Formula  Space group  System  Method  Remark  Surface energy per unit area [J/m²]
Hf2Sn  Pnma  (010) surface  r2SCAN+rVV10  -  1.9
CaZn5  P6/mmm  (11-20) facet  DFT (r2SCAN)  -  1.1
RhSnS  P2_1/c  (11-1) facet  r2SCAN+rVV10  may be polar  1.4
Fe(SCN)2  C2/m  (11-1) surface  DFT (r2SCAN)  -  0.1
TbMn4Si2  Cmmm  (010) surface  DFT (r2SCAN)  -  1.8
Hf3SiO8  I-42m  (110) facet  DFT (r2SCAN)  -  1.6
ordered Sr0.75Ca0.25O  Pm-3m  (100) facet  DFT (r2SCAN)  -  0.6
Rb3AlO3  C2/m  (021) facet  DFT (r2SCAN)  -  0.4
LaGaTeO6  P312  (20-21) facet  DFT (r2SCAN)  may be polar  1.3
MgCdSe2  Pna21  (210) surface  DFT (r2SCAN)  -  0.4
Zr3TiO8  I-42m  (001) surface  DFT (r2SCAN)  -  1.3
CaFe2O4-type BaLa2O4  -  (302) facet  DFT (r2SCAN)  -  0.8
La4NCl5  C2/m  (401) surface  r2SCAN+rVV10  -  0.4
C14 TiZn2  P6_3/mmc  (11-20) facet  DFT (r2SCAN)  -  1.8
SrGa(BO3)F2  P-62c  (11-24) facet  DFT (r2SCAN)  -  0.9
Sc3Hf3N5  C2/m  (101) facet  DFT (r2SCAN)  -  1.6
α-Ca  -  (331) facet  DFT (r2SCAN)  -  0.6
HfTaNi6  P-6m2  (0001) surface, no spin  DFT (r2SCAN)  -  2.3
Hf2AuAl3  R-3m  (10-14) facet  DFT (r2SCAN)  -  1.9
KLaTiNbO6  F-43m  (110) facet  DFT (r2SCAN)  -  1.2
CeRhAl4Si2  P4/mmm  (102) facet  DFT (r2SCAN)  -  1.1
K3Tb(PO4)2  P21/m  (100) surface  DFT (r2SCAN)  may be polar  0.9
Ag2Ga2TeS3  C2  (101) facet  r2SCAN+rVV10  perhaps lowered by a distortion  0.6
Ti5NbC3  C2/m  (100) facet  r2SCAN+rVV10  -  2.3
ZrSb  Cmcm  (010) facet  DFT (r2SCAN)  -  0.9
In2BiSb  I-42d  (101) facet  r2SCAN+rVV10  -  0.6
HfCoGa5  P4/mmm  (100) facet, treated as non-magnetic  DFT (r2SCAN)  -  1.2
Sc2GeTe4  C2/m  (100) facet  DFT (r2SCAN)  may be polar  0.4
Hf2Ga  I4/mcm  (211) surface  DFT (r2SCAN)  -  1.9
Y3Mg5  Cmmm  (221) facet  DFT (r2SCAN)  -  1.0
trigonal Bi2Ge2Te5  -  (0001) facet  r2SCAN+D4  -  0.1
ordered SiSe0.5S0.5  P2_1/m  (001) facet  r2SCAN+rVV10  -  0.2